Computed values

GGA-PBE predicts that Ti3TaC4 (I4/mmm) has a mass density of 7.40 g/cm³, a decomposition energy ΔEd (compound minus competing phases) of -26 meV atom⁻¹, a cohesion energy of 7.76 eV per atom and a DOS(EF) of 0.24 per eV per atom.
r²SCAN predicts that LuBeSi (P63/mmc) has a mass density of 7.23 g/cm³, a decomposition energy ΔEd (compound minus competing phases) of -73 meV atom⁻¹, a cohesion energy of 4.93 eV per atom and a DOS(EF) of 0.35 per eV per atom.
r²SCAN predicts that Mn4Ni7Ga4 (P-43m) has a cell volume per atom of 12.5 Å^3/atom.
GGA-PBE gives silver trifluoride (AgF3) (Cmmm) a mass density of 4.23 g/cm³, a decomposition energy ΔEd (compound minus competing phases) of 70 meV atom⁻¹, a cohesion energy of 2.45 eV per atom and a DOS(EF) of 0.28 per eV per atom.
r²SCAN gives U5ON3 (P21/m) a formation energy of -1.56 eV per atom.
GGA-PBE gives MnOCl (Pmmn) a magnetization M of 1.33 μB/atom.
HSE06 predicts that KBS2O8 (P-4) has a theoretical smallest valence-to-conduction band separation at the same k-point of 7.75 eV.
r²SCAN gives Sr4CoO5 (Pmmn) a maximum local magnetic moment of 2.32 μB, a saturation magnetic polarisation Js of 0.00 T and an energy gain of the FM state over the most stable alternative spin configuration of -39.3 meV per magnetic atom.
GGA-PBE gives EuAu2Al2 (I4/mmm) a cell volume per atom of 21.2 Å^3/atom.
r²SCAN gives La2Cu2In (P4/mbm) a mass density of 7.11 g/cm³, a decomposition energy ΔEd (compound minus competing phases) of 2 meV atom⁻¹, a cohesion energy of 3.98 eV per atom and a DOS(EF) of 0.69 per eV per atom.
r2SCAN+rVV10 gives lead zinc tungstate (Pb2ZnWO6) (Cm) a mass density of 9.56 g/cm³ and a cohesion energy of 5.18 eV per atom.
r2SCAN, on the structure from r2SCAN+rVV10 gives antimony trisulfide (Sb2S3) (Pnn2) an optical relative permittivity at the r²SCAN level of 8.27. In experiments on Sb2S3 (Pnma), the electronic permittivity is 7.2 (in the basal plane, 320 K, infrared reflectance).